DFT results

* Ru(0001) (clean surface), reaction Ru(tmm)(CO)3 → Ru(tmm)(CO)2* + CO* (Ru(tmm)(CO)3 = tricarbonyl(trimethylenemethane)ruthenium) at a full inhibitor layer of aniline (bound by aniline → C6H6N* + ½ H2; 1.9 per nm²), A = 1.57 nm², P = 10 Pa: transition-state theory on optB88-vdW//r2SCAN+rVV10 (remark: not checked against measurements; with estimated vibrations) Arrhenius parameter E$_{a}$ for the rate constant from the adsorbed state at 250 °C 0.17 eV, log10 of the forward rate constant from the adsorbed state (s⁻¹) at 250 °C 11.4, log10 of the reverse rate constant in s⁻¹ at 250 °C 9.7, log10 of the gross forward rate per site in s⁻¹ at 250 °C, not corrected for the reverse reaction 4.2
* bare W(110), reaction Mo(MeCp)(CO)2(NO) → Mo(MeCp)(CO)(NO)* + CO* (Mo(MeCp)(CO)2(NO) = dicarbonyl(methylcyclopentadienyl)(nitrosyl)molybdenum) at a full inhibitor layer of (dimethylamino)trimethylsilane (bound by SiMe3(NMe2) → SiC5H14N* + ½ H2; 2.0 per nm²), 1.48 nm² cell, gas at 10 Pa: transition-state theory on rev-vdW-DF2//r2SCAN+rVV10 (remark: not checked against measurements; from a constrained structure, not a true saddle; the inhibitors move aside, over an unknown barrier; the top may be a constrained point on the way into the layer; with estimated vibrations) Arrhenius parameter E$_{a}$ for the rate constant from the adsorbed state at 250 °C 0.75 eV, log10 of the forward rate constant from the adsorbed state (s⁻¹) at 250 °C 4.8, log10 of the reactive uptake coefficient at 250 °C -9.2
* amorphous HfO$_{2}$ surface bearing 6.7 OH groups per nm², reaction [C6H5S]* + Hf(NMe2)4 → NMe2* + [C6H5S]Hf(NMe2)3 (Hf(NMe2)4 = tetrakis(dimethylamido)hafnium) at a full inhibitor layer of benzenethiol (bound by PhSH + OH* → C6H5S* + H2O; 4.2 per nm²), less one molecule per cell,, A = 1.19 nm², P = 10 Pa: transition-state theory on rev-vdW-DF2//r2SCAN+rVV10 (remark: not checked against measurements; from a constrained structure, not a true saddle; one patch of a glass that a learned potential made; the true top may be higher; with estimated vibrations) Arrhenius parameter E$_{a}$ for the rate constant from the adsorbed state at 250 °C 0.24 eV, log10 of the forward rate constant from the adsorbed state (s⁻¹) at 250 °C 6.9, log10 of the reverse rate constant in s⁻¹ at 250 °C 10.7, log10 of the reactive uptake coefficient at 250 °C -6.2
* alpha-cristobalite SiO$_{2}$(101) with 4.9 surface hydroxyls per nm² present as single silanols, reaction OH* + BuSH → SBu* + H2O (BuSH = butanethiol), A = 1.63 nm², P = 10 Pa: transition-state theory on rev-vdW-DF2//r2SCAN+rVV10 (remark: this method missed its lab check on sticking probabilities) Arrhenius parameter E$_{a}$ for the rate constant from the adsorbed state at 250 °C 1.42 eV, log10 of the forward rate constant from the adsorbed state (s⁻¹) at 250 °C -1.9, log10 of the reverse rate constant in s⁻¹ at 250 °C 10.4, log10 of the reactive uptake coefficient at 250 °C -14.3
* pristine (100) surface of TiN, reaction [C5H7O2]* + Ru(PhEt)(Et-chd) → [C5H7O2]Ru(PhEt)* + Et-chd (Ru(PhEt)(Et-chd) = (1-ethyl-1,4-cyclohexadiene)(ethylbenzene)ruthenium) at a full inhibitor layer of acetylacetone (enol) (bound by Hacac → C5H7O2* + ½ H2; 3.4 per nm²), less one molecule per cell,, A = 1.78 nm², P = 10 Pa: transition-state theory on optB88-vdW//r2SCAN+rVV10 (remark: not checked against measurements; a higher saddle may lie on the way; from a constrained structure, not a true saddle; its electronic state is in doubt; with estimated vibrations) Arrhenius parameter E$_{a}$ for the rate constant from the adsorbed state at 250 °C 2.21 eV, log10 of the forward rate constant from the adsorbed state (s⁻¹) at 250 °C -7.3
* amorphous Al$_{2}$O$_{3}$ surface bearing 7.2 OH groups per nm², reaction [C6H5S]* + MoCl5 → Cl* + [C6H5S]MoCl4 at a full inhibitor layer of benzenethiol (bound by PhSH + OH* → C6H5S* + H2O; 2.7 per nm²), less one molecule per cell,, A = 1.11 nm², P = 10 Pa: transition-state theory on r2SCAN+rVV10 (remark: not checked against measurements; an unconfirmed saddle; one patch of a glass that a learned potential made; the slab has a lower form; with estimated vibrations) Arrhenius parameter E$_{a}$ for the rate constant from the adsorbed state at 400 °C 0.62 eV, log10 of the prefactor of the reaction from the adsorbed state in s⁻¹ at 400 °C 13.2, log10 of the forward rate constant from the adsorbed state (s⁻¹) at 400 °C 8.6, log10 of the reverse rate constant in s⁻¹ at 400 °C 9.4, log10 of the reactive uptake coefficient at 400 °C 0.0
* non-crystalline Si$_{3}$N$_{4}$ with 4.3 surface NH$_{2}$ and 4.3 surface NH per square nanometer, reaction N-H* + HfCp(OMe)3 → N-Hf(C5H5)(OMe)2* + MeOH (HfCp(OMe)3 = (cyclopentadienyl)trimethoxohafnium), A = 1.16 nm², P = 10 Pa: transition-state theory on r2SCAN+rVV10 (remark: this method missed its lab check on sticking probabilities; its edge-sharing tetrahedra may be unusually reactive; one patch of a glass that a learned potential made; the slab has a lower form) Arrhenius parameter E$_{a}$ for the rate constant from the adsorbed state at 250 °C 0.59 eV, log10 of the prefactor of the reaction from the adsorbed state in s⁻¹ at 250 °C 13.3, log10 of the forward rate constant from the adsorbed state (s⁻¹) at 250 °C 7.6, log10 of the reverse rate constant in s⁻¹ at 250 °C 12.9, log10 of the reactive uptake coefficient at 250 °C -3.9